Calculations on CsRbLi2S2 (P4mm) with r2SCAN meta-GGA yield a wavenumber of the lowest-lying optical phonon at the Brillouin zone centre (negative if imaginary) of 65.41 cm^-1.
Calculations on Cs3KAu2AsP (Pm) (biaxially strained by -2% in the (001) plane) with DFT (PBEsol) yield an E_strain of 1.532 meV atom⁻¹ and a ⟨σ_∥⟩ (tension positive) of -0.387 GPa.
With HSE06 hybrid DFT, we obtain for HgPbS2 (P-4m2) (at 0.5 GPa) an average volume per atom of 30.3 Å³ per atom.
With rMS-RPBEl, we obtain for Li2NaZnF6 (Fm-3m) (remark: doubtful: the average over energy may be far from the value at the Fermi level itself, and can even change the other way) a near-Fermi-level density of states (DOS, window half-width ≈ 0.2 eV) of 0.852 states/eV per atom.